{"compound": "TaVS5", "space_group": "Pm, no. 6", "system": "at 12 GPa", "method": "DFT (PBEsol)", "DOS near EF (about ±0.2 eV) [states/eV per atom]": 0.594}
{"compound": "AsTe", "space_group": "Fm-3m", "method": "DFT (PBEsol)", "remark": "doubtful", "DOS near EF (about ±0.2 eV) [states/eV per atom]": 0.535, "average Fermi velocity [10⁵ m/s]": 14.82}